At the r²SCAN level, BeCu (Pm-3m, cubic) (in shear on (110) along [001], other stresses relaxed) shows a ΔV/V_0 at shear strain γ = 1.4% of 0.0 %, a ΔV/V_0 at shear strain γ = 3.5% of 0.0 %, a ΔV/V_0 at shear strain γ = 7% of 0.3 % and a ΔV/V_0 at shear strain γ = 10.5% of 0.7 %.